monoclinic Ir4Si5 in P21/m was studied in r2SCAN, where its superconducting Tc (mu* = 0.10) equals 0.11 K and its superconducting Tc (mu* = 0.16) equals 0.00 K.
orthorhombic Ca2CdSb2 in Pnma was studied in r2SCAN+rVV10, where its lattice vibrational free energy at 50 K equals 21 meV atom⁻¹, its lattice vibrational free energy at 100 K equals 15 meV atom⁻¹, its lattice vibrational free energy at 200 K equals -11 meV atom⁻¹, its lattice vibrational free energy at 298 K equals -49 meV atom⁻¹, its lattice vibrational free energy at 600 K equals -209 meV atom⁻¹ and its lattice vibrational free energy at 1000 K equals -481 meV atom⁻¹.
Within r2SCAN+U, ZnMnIrO6 in P-31c (at 600 K) is found to have a median mean free path of heat-carrying phonons of 21 nm, a median v_g of heat-carrying phonons of 3.0 km s⁻¹ and a median heat-carrier lifetime of 6.4 ps.
Within HSE06+SOC, hole carriers in orthorhombic Se4SnSr3 in Pmm2 is found to have a Seebeck coefficient S at T = 600 K and doping concentration 1e+18 cm⁻³ of 484 μV K⁻¹, a Seebeck coefficient S at T = 600 K and doping concentration 1e+19 cm⁻³ of 288 μV K⁻¹ and a Seebeck coefficient S at T = 600 K and doping concentration 1e+20 cm⁻³ of 119 μV K⁻¹.
orthorhombic GaPdSc in Pnma was studied in r2SCAN, where its lattice vibrational free energy at 50 K equals 28 meV atom⁻¹, its lattice vibrational free energy at 100 K equals 23 meV atom⁻¹, its lattice vibrational free energy at 200 K equals 2 meV atom⁻¹, its lattice vibrational free energy at 298 K equals -30 meV atom⁻¹, its lattice vibrational free energy at 600 K equals -172 meV atom⁻¹ and its lattice vibrational free energy at 1000 K equals -419 meV atom⁻¹.
Within r2SCAN, rhombohedral O24P6Ta3Te in R3 is found to have an average vibrational frequency of the tantalum atoms of 179 cm-1, an average vibrational frequency of the phosphorus atoms of 642 cm-1, an average vibrational frequency of the tellurium atoms of 156 cm-1 and an average vibrational frequency of the oxygen atoms of 489 cm-1.
monoclinic N2O3Ti3 in Cm was studied in r2SCAN, where its distance to the convex hull equals 10 meV atom⁻¹, its atomization energy per atom equals 6.63 eV/atom and its D_calc equals 4.00 g/cm³.
tetragonal ordered Mg0.5Cd0.5SnAs2 in I-4 was studied in r2SCAN+rVV10, where its specific heat at constant volume at 298 K equals 0.279 kJ/(kg K).
Within r2SCAN+SOC, conduction electrons in monoclinic gold monofluoride in P21/m (remark: The undoped crystal's own electrons and holes change the coefficient by 10 μV/K or more up to 10²⁰ per cm³ at 300 K, up to 10²¹ at 600 K and up to 10²¹ at 900 K, and the second set's often at heavier doping and lower temperature too. Those values, of which some even have their sign reversed, hang on the overlap, and on giving electrons and holes the same relaxation time. r2SCAN can close a real gap. HSE06 gives these bands a gap of 0.23 eV) is found to have a Seebeck coefficient S at T = 600 K and doping concentration 1e+18 cm⁻³ of 15 μV K⁻¹, a Seebeck coefficient S at T = 600 K and doping concentration 1e+19 cm⁻³ of 13 μV K⁻¹, a Seebeck coefficient S at T = 600 K and doping concentration 1e+20 cm⁻³ of -10 μV K⁻¹ and a Seebeck coefficient S at T = 600 K and doping concentration 1e+21 cm⁻³ of -98 μV K⁻¹.
Within r2SCAN, the O 1s photoelectron line of orthorhombic dicalcium stannate in Pbam (reference: IrO2, in space group 136) is found to have a binding energy below the valence band edge of 527.60 eV, a core-level binding energy shift of -2.40 eV, an initial-state shift of -4.08 eV and a final-state part of the XPS binding energy shift of 1.68 eV.
Within r2SCAN, orthorhombic F5Pd2Rb in Imma is found to have a phonon cutoff frequency of 566 cm-1, a frequency of the uppermost LO branch as q → 0 of 566 cm-1, a first moment of the normalized phonon density of states of 229 cm-1, a first-moment Debye temperature of 440 K, a largest frequency gap in the phonon band structure of 25 cm-1 and a phonon zero-point energy E_ZP of 42.6 meV atom⁻¹.
Within HSE06+SOC, conduction electrons in tetragonal As2Ni4Sb2Zr3 in I-42m is found to have a maximum PF/τ at room temperature of 12 ×10¹⁰ W/(m K² s), a maximum PF/τ at 600 K of 36 ×10¹⁰ W/(m K² s) and a maximum PF/τ at 900 K of 64 ×10¹⁰ W/(m K² s).
Within HSE06, hole carriers in rhombohedral NdO2Rb in R-3m is found to have a Seebeck coefficient S at room temperature and doping concentration 1e+18 cm⁻³ of 819 μV K⁻¹, a Seebeck coefficient S at room temperature and doping concentration 1e+19 cm⁻³ of 621 μV K⁻¹, a Seebeck coefficient S at room temperature and doping concentration 1e+20 cm⁻³ of 424 μV K⁻¹ and a Seebeck coefficient S at room temperature and doping concentration 1e+21 cm⁻³ of 234 μV K⁻¹.
Hole carriers in orthorhombic AgAsPtS2 in Cmc21 was studied in HSE06+SOC, where its Seebeck coefficient S at T = 900 K and doping concentration 1e+18 cm⁻³ equals 74 μV K⁻¹, its Seebeck coefficient S at T = 900 K and doping concentration 1e+19 cm⁻³ equals 371 μV K⁻¹, its Seebeck coefficient S at T = 900 K and doping concentration 1e+20 cm⁻³ equals 212 μV K⁻¹ and its Seebeck coefficient S at T = 900 K and doping concentration 1e+21 cm⁻³ equals 104 μV K⁻¹.
Within r2SCAN, rhombohedral BiO3Y in R3c (absolute temperature 300 K) is found to have a wavenumber below which vibrational modes carry 50% of the heat current of 41 cm-1 and a wavenumber below which vibrational modes carry 90% of the heat current of 164 cm-1.
Ba3CoSn2O9 in P-3m1 was studied in r2SCAN+U, where its root-mean-square displacement of Ba along one axis at 0 K equals 0.035 Å, its root-mean-square displacement of Co along one axis at 0 K equals 0.041 Å, its root-mean-square displacement of Sn along one axis at 0 K equals 0.029 Å and its root-mean-square displacement of O along one axis at 0 K equals 0.060 Å.